First-principles data

| formula | system | method | remark | free-surface segregation energy from a substitutional site in bulk W (negative if bound) (solute left where the cleavage finds it) [eV] |
|---|---|---|---|---|
| S at the Σ9 (114)[1-10] symmetric tilt grain boundary in bcc W | one solute atom per 0.85 nm² | DFT (r2SCAN) | not checked against measurements | -5.68 |